Compound	Method	Remark	Refractive index (1550 nm)
amorphous As25In14Sb10Se51	r2SCAN with HSE06's shift	a learned potential made the glass	3.124